Simulation summary

ωB97X-D3(BJ) gives gaseous InI a magnitude of the dipole moment of 3.19 D.